Computed values

## Li3Al2GaO6 (space group C2/m)
vdW-DF-cx results
reciprocal of the direction-averaged inverse hole effective mass: 1.408 m0
formation energy referenced to the R-3m phases of LiAlO2 and LiGaO2: 7.065 meV per atom

## Mg4S2TeSe (space group Pm, No. 6)
PET-MAD-S 1.6+D3(BJ) (machine-learned potential) results
G_VRH: 17.51 GPa
Young's modulus (Voigt–Reuss–Hill average): 46.98 GPa
Γ-point frequency of the computational cell's topmost phonon branch: 372.6 cm⁻¹
Poisson's ratio (Voigt–Reuss–Hill average): 0.342
polycrystalline P-wave velocity: 4.944 km/s
transverse elastic wave velocity in the polycrystal: 2.423 km/s

## L10 NiZn (space group P4/mmm), (110) surface, 5.8 Å film
PBE results
surface energy: 1.55 J m⁻²

## A15 Nb3Sn, Va_Nb^{0} center, calculated in a cell of 32 atoms
r²SCAN results
average outward relaxation of the first-neighbor shell around the defect: 0.021 Å
maximum displacement of a host atom from its unrelaxed position: 0.065 Å

## ThNi2 (space group Fd-3m, No. 227), Pt_Ni center, 1/16 substitution
PBEsol results
density of states within about 0.4 eV of the Fermi energy: 0.986 states/eV per atom

## stishovite (SiO2) (space group P4_2/mnm, No. 136), Al_Si center, 1/8 substitution
MACE-MPA-0 (machine-learned potential) results
energy of substitution: 0.46 eV

## SnPtS2Se2 (space group Pm, No. 6), sheet, 3-layer
rev-vdW-DF2 results
remark: doubtful
E_vac − E_CBM: 5.64 eV

## TiCo2NiSi5 (space group Imm2, No. 44)
r²SCAN results
density of states within about 0.4 eV of the Fermi energy: 0.361 states/eV per atom

## Si (space group I-43m, No. 217), Va_Si^{0} center (site 4 of 4), calculated in a cell of 46 atoms
SCC-DFTB (tight binding) results
theoretical energy gap between occupied and unoccupied states: 0.758 eV

## Ta2Mo2AsP3(010) (space group Cm, No. 8), slab thickness = 8.3 Å
r2SCAN+SOC results
WF: 4.73 eV

## L12 Fe3Ni(111), slab thickness = 6.0 Å
PBE results
density of states within about 0.2 eV of the Fermi energy: 1.142 states/eV per atom
spin polarization near the Fermi level: -55.71 %
highest spin moment of any atom: 2.701 Bohr magnetons

## GaIn3N4 (space group P-43m, No. 215), Zn_Ga center, 1/4 substitution
PBEsol results
unit-cell edge length a: 4.861 Å
average distance from the dopant site to its 4 nearest neighbors: 2.043 Å
ΔV/V (per-atom volumes): 0.318 %

## WReSe4 (space group Cm)
PBE+D3(BJ) results
unit-cell edge length a: 13.01 Å
b lattice parameter: 3.234 Å
lattice constant c: 5.687 Å
volumetric mass density: 9.637 g/cm³
average nearest-neighbor distance ⟨dNN⟩: 2.514 Å
β angle of the conventional unit cell: 98.87 deg

## ZrWN2 (space group P-6m2, No. 187), Zr_i^{0} center, 32-atom cell, μi = μi(pure element)
r²SCAN results
remark: doubtful: it includes the strain energy of another functional's geometry
E_form: 5.29 eV

## RbInTe2, (101) film, roughly 8 angstroms thick
HSEsol results
theoretical E_gap: 2.08 eV

## GaAl3PSb2As (space group Pm, No. 6), Te_Sb center (next to 4 Al), 1/8 substitution
SCAN results
remark: doubtful: it includes the strain energy of another functional's geometry
energy of substitution: 0.32 eV